Simulation summary

N dangling-bond defect (two Si back bonds) near the nitrogen-incorporated SiO₂/Si(001) interface, 1.9 Å into the amorphous SiO2 from interface 2, total charge 0, reaction: N-H → bare N + H in a nearby bond by HISS + transition-state theory with a kT/h prefactor (remark: one path at one site in one model; not checked against measurements) → log₁₀ of the forward reaction rate (s⁻¹) including zero-point energy at 125 °C -37.4, log₁₀ of the forward reaction rate (s⁻¹) including zero-point energy at 400 °C -16.6, zero-point-corrected log10 of the reverse reaction rate in s⁻¹ at 125 °C 0.5, zero-point-corrected log10 of the reverse reaction rate in s⁻¹ at 400 °C 5.8
O-precovered Ru(0001) (θ = 0.25 ML, hcp hollows, 2×2 structure), reaction Ru(EtCp)2 → C14H17Ru* + H* (by C-H scission, on the surface's metal atoms; Ru(EtCp)2 = bis(ethylcyclopentadienyl)ruthenium), 1.01 nm² cell by r2SCAN+rVV10 → QTAIM charge of the reacting Ru atom at the transition state 0.14 e, QTAIM charge of the reacting C atom at the transition state -0.28 e, QTAIM charge of the reacting H atom at the transition state -0.05 e
decomposition of CH₂NH₂* into CHNH₂* and H* over the Mo/Si-terminated (110) facet of MoSi₂ in its tetragonal phase by harmonic transition-state theory on rev-vdW-DF2 (remark: this method missed its lab check on barriers) → log₁₀ of the forward rate constant k_f (s⁻¹) at 200 °C 5.4, log₁₀ of the forward rate constant k_f (s⁻¹) at 300 °C 6.6, log₁₀ of the forward rate constant k_f (s⁻¹) at 400 °C 7.4, lg(k_rev/s⁻¹) at 300 °C, site-normalised, unit coverages 6.8
gas-phase EI fragmentation pathway SnH(NH₂) + e⁻ → Sn(NH₂) + H⁺ + 2e⁻ by ωB97M-V//ωB97X-D3(BJ) (remark: not checked against measurements) → thermochemical threshold at 0 K 16.15 eV
elementary step Rh(CH₂CHCH₂)₃* + * → Rh(CH₂CHCH₂)₂* + CH₂CHCH₂* on Rh(211) by RPBE//rev-vdW-DF2 (remark: this method puts whole depositions too far uphill) → reaction energy with each species adsorbed separately -1.50 eV
alpha-quartz SiO2 (space group P3221), F on O's site next to Mg on Si's site, charge 0, spin 1/2, about C1 symmetry, nucleus: F with 1 Si at 1.63 Å and 1 Mg at 1.95 Å, part of the defect, 2.98 Å from the atom with the most spin by PBEsol on HSE06 geometries (remark: HSE06, which gave the structure, may spread the hole too far; in a test radical the isotropic part was over 25% off the all-electron value) → ¹⁹F isotropic hyperfine interaction A_iso -3.52 MHz, anisotropic ¹⁹F hyperfine constant b (A∥ = a + 2b) 1.58 MHz
amorphous InGaZnO4 with 6.9 OH per nm², O atom (in C6H17N2OZr; bonded to H and Zr, and to Zn of the surface; accepting an H bond from O, donating an H bond to O) of the adsorbed product of the step O-Zr(NEtMe)3* + H2O → O-Zr(NEtMe)2(OH)* + HNEtMe (earlier: Zr(NEtMe)4 binds at O-H and loses NEtMe as HNEtMe), coverage 0.86 per nm² by HSE06 ΔSCF on r2SCAN+rVV10 geometries (remark: not checked against measurements; one small patch, and a learned potential made the glass; the surface is metastable, as it has a lower form; the product may have lower forms) → O 1s binding energy shift relative to O bonded to 2 H in gas-phase H₂O -4.05 eV
gas-phase dissociative ionization e⁻ + Mg(iPr)Cl → MgCl⁺ + iPr + 2 e⁻ by B2GP-PLYP-D3(BJ)//ωB97X-D3(BJ) (remark: not checked against measurements) → thermochemical threshold at 0 K 9.87 eV